rhombohedral CrGaO<sub>3</sub> (R-3), temperature: 600 by r2SCAN+U (remark: without scattering by spins) -> phonon thermal conductivity κ<sub>ph</sub> in the direction where it is highest, from the Boltzmann equation with r2SCAN+U at 600 K 7.97 W m-1 K-1, orientation-averaged κ<sub>ph</sub> at 600 K with all elements monoisotopic (Boltzmann transport, r2SCAN with a Hubbard U correction) 7.74 W m-1 K-1, lattice thermal conductivity along the a axis at 600 K from the Boltzmann transport equation with r2SCAN+U 7.58 W m-1 K-1, κ<sub>lat</sub>,b (600 K, BTE, r²SCAN+U) 7.58 W m-1 K-1, κ<sub>ph</sub> ∥ c (600 K, BTE, r2SCAN with Hubbard U) 7.97 W m-1 K-1
cubic GeNi<sub>2</sub>O<sub>4</sub> (Fd-3m), temperature: 600 by r2SCAN+U (remark: without scattering by spins) -> phonon thermal conductivity κ<sub>ph</sub> in the direction where it is highest, from the Boltzmann equation with r2SCAN+U at 600 K 16.27 W m-1 K-1, orientation-averaged κ<sub>ph</sub> at 600 K with all elements monoisotopic (Boltzmann transport, r2SCAN with a Hubbard U correction) 16.51 W m-1 K-1, lattice thermal conductivity along the a axis at 600 K from the Boltzmann transport equation with r2SCAN+U 16.27 W m-1 K-1, κ<sub>lat</sub>,b (600 K, BTE, r²SCAN+U) 16.27 W m-1 K-1, κ<sub>ph</sub> ∥ c (600 K, BTE, r2SCAN with Hubbard U) 16.27 W m-1 K-1